DFT results

Hf<sub>4</sub>TlSn<sub>2</sub> (Cmmm) | DFT-LDA (remark: doubtful: it includes the strain energy of another functional's geometry) | energy of mixing ΔE<sub>mix</sub> (reference states: Hf<sub>4</sub>Tl<sub>3</sub> and Hf<sub>4</sub>Sn<sub>3</sub>, both in space group P6/mmm) -8.145 meV per atom